| crystal | space group | system | method | remark | result |
|---|---|---|---|---|---|
| VSe | P63/mmc | +2.4% biaxial strain in the (10-10) plane, other dimensions held | LDA | not the ground state | density of states within about 0.2 eV of the Fermi level 1.133 states/eV per atom; mean Fermi velocity 2.016 10⁵ m/s; spin polarisation near the Fermi level 66.10 %; largest spin moment on one atom 2.937 μB |
| Al2Zr2Se3S3 | Pm | - | BEEF-vdW | - | density of states within about 0.2 eV of the Fermi level 0.385 states/eV per atom |
| Ti3Pd5 | P4/mmm | +1.2% uniaxial strain along [100] | r²SCAN | - | density of states within about 0.2 eV of the Fermi level 0.633 states/eV per atom; energy relative to the unstrained cell 0.430 meV/atom; uniaxial stress, positive in tension 0.661 GPa |
| TiMo2TaSi4 | Pmm2 | (100)-plane biaxial strain: +2.4% | r²SCAN | - | density of states within about 0.2 eV of the Fermi level 0.443 states/eV per atom; mean in-plane stress, positive in tension 6.583 GPa |
| PbAg2AlSe4 | I222 | - | HSE | - | density of states within about 0.2 eV of the Fermi level 0.230 states/eV per atom |
| W2Co3PtNi2 | Pmm2 | on the lattice of Fe2Co3PtNi2 | GGA-PBEsol | - | density of states within about 0.2 eV of the Fermi level 0.811 states/eV per atom; shear modulus (Hill average) 150.1 GPa; Young's modulus (Hill average) 399.0 GPa; Poisson's ratio (Hill average) 0.330; longitudinal speed of sound in a polycrystal 6.116 km/s; transverse speed of sound in a polycrystal 3.084 km/s |
| BaNiIrSi2 | I-4m2 | on the lattice of BaPtIrSi2 | r²SCAN | - | density of states within about 0.2 eV of the Fermi level 0.529 states/eV per atom |
| Nb2W3Ni | C2 | at 8 GPa | GGA-PBEsol | - | density of states within about 0.2 eV of the Fermi level 0.948 states/eV per atom |